DFT results

r2SCAN meta-GGA run on N diffusion along the Σ11 (332)[1-10] symmetric tilt grain boundary in bcc Mo (remark: this method missed its lab check) finished: segregation energy from its most stable site in bulk Mo (negative if bound) = -2.26 eV